Computed values

formula & system & theory & remark & largest oxygen shift from the ideal position [Å] \\
\hline
(110)-oriented BaTiO3/BaZrO3 perovskite superlattice & 2 and 2 cation planes in turn, stress-free, space group Pma2 & r2SCAN+rVV10 & not checked against measurements & 0.12 \\
(001)-oriented SrTiO3/CaTiO3 perovskite superlattice & 1 and 3 cation planes in turn, stress-free, space group Pmc21 & r2SCAN+rVV10 & not checked against measurements & 0.45 \\
perovskite BaTiO3 with 4 Pb for Ba in 8 formula units & one quasi-random cell, stress-free, space group P42mc & r2SCAN+rVV10 & not checked against measurements & 0.06 \\
(110)-oriented SrZrO3/BaZrO3 perovskite superlattice & alternating 1 and 1 cation layers, stress-free, space group P42/nmc & r2SCAN+rVV10 & not checked against measurements & 0.34 \\
TiO2 in the rutile structure with Ti partially replaced by La and V (1 and 1, respectively, in 16 formula units) & most stable configuration found, fully relaxed cell, P1 symmetry & r2SCAN+rVV10 & not checked against measurements; the rutile cell is partly reconstructed; the rutile cell can't hold a distortion that may lower it & 0.54 \\
anatase TiO2 supercell of 16 formula units with 1 Nd and 1 Ta substituting for Ti & most stable configuration found, fully relaxed cell, P1 symmetry & r2SCAN+rVV10 & not checked against measurements & 0.72 \\
Sn-alloyed SrHfO3 perovskite with 6 Sn on the Hf sublattice per 8 formula units & stress-free P-1 structure, one SQS configuration & r2SCAN+rVV10 & not checked against measurements & 0.40 \\